First-principles data

Within BLYP, VLaSrO4 (I4mm, no. 107) is found to have a density of states within about 0.4 eV of the Fermi energy of 0.292 states/eV per atom, a spin polarization ratio near the Fermi energy of 83.15 % and a largest atomic spin magnetic moment of 1.645 μB.
In4Co6AgAu (P3m1, no. 156) was studied in PBEsol, where its density of states within about 0.4 eV of the Fermi energy equals 1.178 states/eV per atom, its spin polarization ratio near the Fermi energy equals -62.48 % and its largest atomic spin magnetic moment equals 1.804 μB.
MgIn2GaSn2 (Ibam) was studied in LDA (remark: doubtful), where its density of states within about 0.4 eV of the Fermi energy equals 0.393 states/eV per atom.
Ni3CoGe2 (P3m1, no. 156) (fixed PtNi3Ge2 cell) was studied in PBEsol, where its density of states within about 0.4 eV of the Fermi energy equals 0.768 states/eV per atom, its spin polarization ratio near the Fermi energy equals -6.63 % and its largest atomic spin magnetic moment equals 0.285 μB.
Within LDA, CoVGe (P-43m, no. 215) is found to have a density of states within about 0.4 eV of the Fermi energy of 0.562 states/eV per atom.
Ir2ScHf (P42/mmc, no. 131) was studied in HSE06, where its density of states within about 0.4 eV of the Fermi energy equals 0.565 states/eV per atom.
Within PBEsol, GaMoTi4 (P4/mcc, no. 124) is found to have a density of states within about 0.4 eV of the Fermi energy of 1.234 states/eV per atom, a Voigt–Reuss–Hill shear modulus of 35.21 GPa, a Young's modulus E in the Hill approximation of 97.00 GPa, a single-crystal elastic constant C11 of 163.8 GPa, a single-crystal elastic constant C12 of 128.8 GPa and a single-crystal elastic constant C13 of 98.81 GPa.
Within PBEsol, PtPdB (Pmn21, no. 31) is found to have a density of states within about 0.4 eV of the Fermi energy of 0.270 states/eV per atom.